DFT results

| formula | space group | system | theory | result |
|---|---|---|---|---|
| rhombohedral AuSiP | R-3m | - | hybrid DFT (HSE06) | V/N 20.4 A^3/atom |
| triclinic Hg3In2Se5I2 | P1 | - | DFT (r2SCAN) | electronic contribution to the dielectric constant from r2SCAN 7.37 |
| monoclinic CsAcGeSe4 | P2_1 | - | DFT (r2SCAN) | net magnetic moment μ 0.00 μB/atom |
| Li3SrCuN2 | I41md | - | DFT (r2SCAN) | largest principal value of the r2SCAN BTE lattice thermal conductivity tensor at 300 K 9.65 W/m·K; r2SCAN BTE mean free path Λ_50 at 50% thermal conductivity accumulation at 300 K 13.4 nm; isotopically pure average lattice thermal conductivity at 300 K (r2SCAN, BTE) 7.48 W/m·K; four-phonon contribution to the total scattering rate of heat-carrying phonons at 300 K (BTE, r2SCAN) 8 % |
| monoclinic RbB2F7 | Cm | - | DFT (r2SCAN) | net magnetic moment μ 0.00 μB/atom |
| rhombohedral LuBr | R-3m | - | r2SCAN+rVV10, from the optical spectrum | Drude plasma frequency 1.95 eV |
| orthorhombic MgIrAl2 | Cmcm | wavelength: 532, thickness: 10 | DFT (PBEsol) | C* (CIE L*C*h) 9; flat-surface solar absorptance 36 %; light transmittance τ_v of a layer of thickness 10 nm under daylight illumination 33 %; energy width of the hyperbolic regime 0.00 eV; ΔR between polarizations at 532 nm 21 points |
| tetragonal KLi2BAs2 | I4/mmm | - | r2SCAN+rVV10 | theoretical density 2.68 g/cm3; decomposition energy (negative if stable) 113 meV per atom; atomization energy per atom 3.26 eV atom⁻¹ |